(11-20) Pb2SnSeTe2 surface in P3m1, 11.1 Å film by HISS+SOC (remark: doubtful: it includes the strain energy of another functional's geometry) -> surface energy 0.23 J/m²
Ti3WRu4 intermetallic in R-3m, (11-20) surface, 4.3 Å film by DFT-HSE06 (remark: doubtful: it includes the strain energy of another functional's geometry) -> surface energy 2.50 J/m²
Ni6Cu5Al intermetallic in Immm, (001) surface, 5.3 Å film by DFT-PBEsol -> surface energy 2.29 J/m²
(010) Sc3SbSe2 surface in C2/c, 17.6 Å film by vdW-DF3-opt1 (remark: doubtful: it includes the strain energy of another functional's geometry) -> surface energy 1.04 J/m²
Sc3RuRh2Ga3 intermetallic in P-62m, (10-10) surface, 6.3 Å film by DFT-r2SCAN -> surface energy 1.76 J/m²
Ca3STe2 in P63/mmc, (10-10) surface, 11.0 Å film by DFT (LDA) (remark: doubtful: it includes the strain energy of another functional's geometry) -> surface energy 1.01 J/m²
PdNi2InSb (palladium nickel indium antimonide) in P3m1, (11-20) surface, 8.4 Å film by PET-OMat-S (machine-learned potential) -> surface energy 0.96 J/m²
CoCu2Al3 intermetallic in P3m1, (11-20) surface, 6.8 Å film by PET-OMat-S (machine-learned potential) -> surface energy 1.42 J/m²
Sc5Bi intermetallic in Cmmm, (100) surface, 8.9 Å film by SevenNet-0 (machine-learned potential) -> surface energy 0.82 J/m²
(100) Ga2BiSbO8 surface in Cmmm, 9.7 Å film by N12 (remark: doubtful: it includes the strain energy of another functional's geometry) -> surface energy 1.56 J/m²
GdLa2O3 (gadolinium lanthanum oxide) in P-3m1, (10-10) surface, 6.1 Å film by DFT-r2SCAN -> surface energy 1.14 J/m²
(010) MgCdSSe surface in Cm, 8.3 Å film by HISS (remark: doubtful: it includes the strain energy of another functional's geometry) -> surface energy 0.44 J/m²
Pt3Sn4 intermetallic in C2/m, (110) surface, 8.0 Å film by optB88-vdW (remark: doubtful: it includes the strain energy of another functional's geometry) -> surface energy 0.95 J/m²
MgScRhPd intermetallic in F-43m, (110) surface, 6.7 Å film by PET-MAD-S 1.6 (machine-learned potential) -> surface energy 1.55 J/m²
SrCu2Si2 (strontium copper silicide) in I4/mmm, (100) surface, 4.1 Å film by DFT-r2SCAN -> surface energy 1.10 J/m²
Ga2Al3N5 (gallium aluminum nitride) in C2/m, (100) surface, 9.8 Å film by DFT-r2SCAN -> surface energy 1.85 J/m²